Ti5O9 (P-1), Mg substituting for Ti (site 1 of 6), 1 in 10 by HSE12s → net spin magnetisation per cell 2 Bohr magnetons, largest on-site spin moment 0.610 Bohr magnetons
HfSn3S8 (Pm, No. 6), V_Sn[0] defect (site 1 of 3), 24 atoms per supercell by optB88-vdW (remark: doubtful) → net spin magnetisation per cell 0.215 Bohr magnetons, largest on-site spin moment 0.037 Bohr magnetons
Tl2AlF5 (Cmcm), Zn substituting for Tl, 1 in 8 by DFT-r2SCAN → net spin magnetisation per cell 1 Bohr magnetons, largest on-site spin moment 0.227 Bohr magnetons
Cu2InBS4 (I-4, No. 82), As_S defect, sublattice concentration 1/20 by BEEF-vdW → net spin magnetisation per cell 0.995 Bohr magnetons, largest on-site spin moment 0.155 Bohr magnetons
Y6ScAlN8 (R-3m, No. 166), V_Y[0] defect (site 1 of 3), 48 atoms per supercell by TM (remark: doubtful: the moment doesn't fit the electron count, so bands are partly filled on this k-mesh) → net spin magnetisation per cell 2.123 Bohr magnetons, largest on-site spin moment 0.250 Bohr magnetons
MnSnF6 (P-1, No. 2), Mg_Mn defect, sublattice concentration 1/4 by DFT-PBEsol → net spin magnetisation per cell 5 Bohr magnetons, largest on-site spin moment 4.292 Bohr magnetons
FrSrF3 (Pm-3m, No. 221), V_Fr[0] defect, 35 atoms per supercell by TASK → net spin magnetisation per cell 0.999 Bohr magnetons, largest on-site spin moment 0.048 Bohr magnetons
BaLaAuTe3 (Cmcm), Mn substituting for Au, 1 in 6 by DFT-r2SCAN (remark: doubtful: the moment doesn't fit the electron count, so bands are partly filled on this k-mesh) → net spin magnetisation per cell 4.994 Bohr magnetons, largest on-site spin moment 4.367 Bohr magnetons
Cu2HgSiSe4 (Pmn21), Fe substituting for Si, 1 in 4 by DFT-r2SCAN → net spin magnetisation per cell 4.001 Bohr magnetons, largest on-site spin moment 3.497 Bohr magnetons
FeTeSe (P2/m, No. 10), V_Se[0] defect, 24 atoms per supercell by EV93 (remark: doubtful: the moment doesn't fit the electron count, so bands are partly filled on this k-mesh) → net spin magnetisation per cell 5.681 Bohr magnetons, largest on-site spin moment 2.162 Bohr magnetons
InGaAl2N4 (Amm2, No. 38), V_In[0] defect, 32 atoms per supercell by optB88-vdW → net spin magnetisation per cell 3.001 Bohr magnetons, largest on-site spin moment 0.483 Bohr magnetons
SrCaMnSe3 (Cmcm), Ag substituting for Mn, 1 in 6 by r²SCAN+rVV10 (remark: not the ground state) → net spin magnetisation per cell 24 Bohr magnetons, largest on-site spin moment 4.271 Bohr magnetons
TaVO5 (Pnma, No. 62), Hf_V defect, sublattice concentration 1/4 by PBEsol+U (remark: doubtful) → net spin magnetisation per cell 0.151 Bohr magnetons, largest on-site spin moment 0.029 Bohr magnetons
PbB4O7 (Pmn21), Ga substituting for Pb, 1 in 4 by DFT (LDA) → net spin magnetisation per cell 1 Bohr magnetons, largest on-site spin moment 0.777 Bohr magnetons
corundum-type divanadium trioxide, Mg_V defect, 25% Mg doping by DFT-HSE06 → net spin magnetisation per cell 5 Bohr magnetons, largest on-site spin moment 1.687 Bohr magnetons
MoCoPt14 (P4/mmm, No. 123), V_Pt[0] defect (site 3 of 5), 32 atoms per supercell by DFT-PBEsol (remark: doubtful) → net spin magnetisation per cell 6.372 Bohr magnetons
reidite (zirconium(IV) silicate), As_O defect, sublattice concentration 1/16 by DFT-r2SCAN → net spin magnetisation per cell 1 Bohr magnetons, largest on-site spin moment 0.332 Bohr magnetons
Ba2LaNbO6 (C2/m), Ga substituting for Nb, 1 in 4 by r²SCAN+rVV10 → net spin magnetisation per cell 2 Bohr magnetons, largest on-site spin moment 0.301 Bohr magnetons
hexagonal diamond Si (P63/mmc), Na substituting for Si, 1 in 36 by DFT-PBEsol (remark: doubtful: the moment doesn't fit the electron count, so bands are partly filled on this k-mesh) → net spin magnetisation per cell 0.777 Bohr magnetons, largest on-site spin moment 0.040 Bohr magnetons
Ca2MgSe3 (Immm, No. 71), As_Se defect (site 2 of 2), sublattice concentration 1/15 by TASK → net spin magnetisation per cell 1 Bohr magnetons, largest on-site spin moment 0.340 Bohr magnetons
zinc metagermanate (Pnma, No. 62), Ga_Ge defect, sublattice concentration 1/8 by WC (remark: doubtful: the moment doesn't fit the electron count, so bands are partly filled on this k-mesh) → net spin magnetisation per cell 0.735 Bohr magnetons, largest on-site spin moment 0.044 Bohr magnetons
Al3NP2 (Imm2, No. 44), Ge_N defect, sublattice concentration 1/9 by DFT-r2SCAN → net spin magnetisation per cell 0.926 Bohr magnetons, largest on-site spin moment 0.213 Bohr magnetons
Rb2CoI4 (P21/m, No. 11), I_i[0] defect, 28 atoms per supercell by DFT-PBEsol → net spin magnetisation per cell 11 Bohr magnetons, largest on-site spin moment 2.247 Bohr magnetons
CdZn3Sn2O8 (R-3m, No. 166), V_Sn[0] defect, 28 atoms per supercell by DFT-r2SCAN → net spin magnetisation per cell 4 Bohr magnetons, largest on-site spin moment 0.771 Bohr magnetons